Simulation summary

Within GGA-PBE, cubic Pd3ZnO4 (Pm-3n) is found to have a cell volume per atom of 11.9 Å³/atom.